- Sr2ZrTiO6 (P21/c): HSE theoretical minimum direct band gap 4.28 eV
- CsAuS3 (C2/m): HSE theoretical minimum direct band gap 2.32 eV
- Li2ZnO2 (I-4): r2SCANh theoretical minimum direct band gap 3.95 eV, calculated density 3.86 g/cm^3, formation energy ΔEcp relative to the most competing phases 46 meV/atom
- RbK4I4Br (I4/m): r2SCAN+rVV10 theoretical minimum direct band gap 4.53 eV